Calculated properties

compound, symmetry, functional, volume per atom [A^3/atom]
Mo2Mg4O9, C2/c, r2SCAN+rVV10, 11
Bi3AsTe6, P21/m, r2SCAN+rVV10, 35